{"formula": "Sm3RuGa3", "sg": "C2/m", "xc": "r2SCAN+rVV10", "remark": "4f moments left out; the magnetic order is undecided", "net magnetic moment [μB per atom]": 0.09}
{"formula": "I1 Sc1 Se1", "sg": "Pmmn, No. 59", "case": "H interstitial (Hᵢ)", "xc": "r2SCAN+rVV10, against HSE06's band edges", "defect's deepest level, from the nearer band edge [eV]": 0.94, "defect's donor level, below the conduction-band bottom [eV]": 0.94, "defect's acceptor level, above the valence-band top [eV]": 1.32, "formation energy of interstitial H⁺ at the valence-band top [eV]": 0.70}
{"formula": "In2 Na1 P1 Se2", "sg": "I-4m2, No. 119", "case": "(001) face", "xc": "r2SCAN+rVV10", "remark": "may be polar", "surface energy [J/m²]": 0.98}
{"formula": "Mn", "sg": "I-43m, No. 217", "case": "(110) face", "xc": "r2SCAN", "adsorption energy of H by r2SCAN [eV]": -0.79, "adsorption energy of Cl by r2SCAN [eV]": -1.94, "adsorption energy of H less that of Cl by r2SCAN [eV]": 1.15}
{"formula": "Al1 Ga2 In1 O6", "sg": "C2/c, No. 15", "case": "(110) face", "xc": "r2SCAN", "remark": "about 0.4 eV more on a face of like energy", "semilocal electron affinity [eV]": 4.37, "semilocal ionisation energy [eV]": 7.12}
{"formula": "Zn3MoN4", "sg": "Pmn21", "xc": "HSE06", "complexity factor of the electrons in HSE06": 2.5, "electron mass in HSE06, in the lightest direction [mₑ]": 1.42, "electron mass in HSE06, in the heaviest direction [mₑ]": 2.62, "least vertical distance from the electrons' band to the next, near its edge, in HSE06 [eV]": 0.01, "assured complexity factor of the electrons in HSE06": 1.6, "assured density-of-states mass of the electrons in HSE06 [mₑ]": 2.48}
{"formula": "Co2 Fe1 Pb1", "sg": "Fm-3m, No. 225", "xc": "r2SCAN", "volume [Å³ per atom]": 14.0}
{"formula": "Sn(SCN)F", "sg": "Pnma", "xc": "HSE06+D3", "net magnetic moment [μB per atom]": 0.00}
{"formula": "Ca1 O7 P2 V1", "sg": "P-1, No. 2", "xc": "r2SCAN+U", "bulk modulus [GPa]": 80}
{"formula": "Ba1 Nb4 O32 P8 Rb3", "sg": "C2/m, No. 12", "xc": "PBEsol", "remark": "the magnetic order is undecided", "largest atomic moment [μB]": 0.12, "magnetisation [T]": 0.02, "size of the spin polarisation at Fermi level [%]": 94}
{"formula": "Al1 Cs1 S3", "sg": "P2₁/c, No. 14", "xc": "r2SCAN+rVV10", "density [g/cm³]": 3.05, "energy above competing phases [meV/atom]": 21, "cohesive energy [eV/atom]": 3.98}
{"formula": "Mg1 O16 Zn15", "sg": "Cm, No. 8", "xc": "r2SCANh", "volume [Å³ per atom]": 11.7}
{"formula": "Ac2 Sn1 Te1", "sg": "P4/mmm, No. 123", "xc": "r2SCAN", "bulk modulus [GPa]": 48}
{"formula": "SrMgSn", "sg": "Pnma", "case": "(001) surface", "xc": "r2SCAN", "surface energy [J/m²]": 0.73}
{"formula": "Ti3VN", "sg": "P2/m", "xc": "r2SCAN", "largest atomic moment [μB]": 1.63, "magnetisation [T]": 0.26, "size of the spin polarisation at Fermi level [%]": 14, "lead of parallel spins over the best other order [meV per magnetic atom]": 19}
{"formula": "ZrNbC2", "sg": "R-3m", "xc": "r2SCAN", "density [g/cm³]": 7.16, "energy above competing phases [meV/atom]": -4, "cohesive energy [eV/atom]": 7.68, "states at Fermi level [per eV per atom]": 0.31}